Calculations on As replacing Bi (AsBi) in Ca4BiTe2Br (I4/mmm, tetragonal) (on 1 of 5 sublattice sites) with vdW-DF3-opt2 (remark: doubtful: it includes the strain energy of another functional's geometry) yield a ΔE_sub of -0.91 eV.
Calculations on the (10-10) surface of ScHf2N3 (P-3m1) (5.5 Å film) with r2SCAN+SOC yield an E_vac − EF of 4.23 eV.
Calculations on the (001) surface of PtPd2Cu (Cmcm) (5.7 Å film) with DFT-PBEsol yield an electronic density of states near the Fermi level (within about 0.2 eV) of 1.527 states/eV per atom.
Calculations on Mg5PdAg4 intermetallic (P4/mmm, tetragonal) with OFR2 yield an electronic density of states near the Fermi level (within about 0.2 eV) of 0.315 states/eV per atom.
With DFT-HSE06, we obtain for Ti8Ni2CuAg intermetallic (I4/mmm, tetragonal) a calculated bandgap of 0.00 eV.
Calculations on AsP (P2_1/m, monoclinic) with rVV10 yield a length of lattice vector a of 4.443 Å, a lattice parameter b of 3.490 Å and a lattice parameter c of 6.094 Å.
Calculations on τ4-FeAl3Si2 (Pbcn, orthorhombic) with DFT-HSE06 yield an electronic density of states near the Fermi level (within about 0.4 eV) of 0.211 states/eV per atom.
With MACE-MPA-0 (machine-learned potential), we obtain for PdAuAl4 intermetallic (P4/mmm, tetragonal) a cell volume per atom of 18.0 Å3/atom.
Calculations on the (110) surface plane of YScAgCu intermetallic (P4mm, tetragonal) (4.8 Å thick film) with DFT-HSE06 yield an electronic density of states near the Fermi level (within about 0.2 eV) of 0.763 states/eV per atom.
With DFT-HSE06, we obtain for BaAg3In intermetallic (I4mm, tetragonal) a calculated bandgap of 0.00 eV.
With DFT (LDA), we obtain for ZrAuIn2 (P4/mmm) an electronic density of states near the Fermi level (within about 0.4 eV) of 0.432 states/eV per atom.
Calculations on Mg replacing Al (MgAl) (site 1 of 2) in D022 TaAl3 (I4/mmm, tetragonal) (on 1 of 27 sublattice sites) with DFT-HSE06 yield an electronic density of states near the Fermi level (within about 0.4 eV) of 0.158 states/eV per atom.
With DFT-PBEsol, we obtain for Ca3Ga4Si2 (C2/m) a bulk modulus B of 58 GPa.
Calculations on Sn3GeSSe7 (P3m1) with RS-DDH yield a calculated widest band gap in the vicinity of the Fermi level of 0.817 eV and a calculated occupied-unoccupied gap of 0.817 eV.
Calculations on Ir replacing Ru (IrRu) in Nb6MoRu intermetallic (I4/mmm, tetragonal) (on 1 of 4 sublattice sites) with optB88-vdW (remark: doubtful: it includes the strain energy of another functional's geometry) yield a ΔE_sub of -0.50 eV.
Calculations on Pt (Fm-3m) with r2SCAN+SOC yield an electronic density of states near the Fermi level (within about 0.2 eV) of 1.593 states/eV per atom and a ⟨vF⟩ of 4.077 10⁵ m/s.